Q: What does r²SCAN on r²SCAN+rVV10 geometries give for amorphous SiO2 with 4.1 F atoms/nm² (remark: one small patch, and a learned potential made the glass; the surface is metastable, as it has a lower form)?
A: The ε∞,⊥ (thin-slab center, field along the surface normal) is 2.3.

Q: What does r²SCAN on r²SCAN+rVV10 geometries give for H–Ge(111) (one Ge–H bond per top-layer atom)?
A: The ε∞,⊥ (thin-slab center, field along the surface normal) is 12.7.

Q: What does DD-PBE0 give for amorphous oxide of indium and gallium, metal atomic ratio 1:1 (remark: a learned potential made the glass)?
A: The high-frequency dielectric constant is 3.63.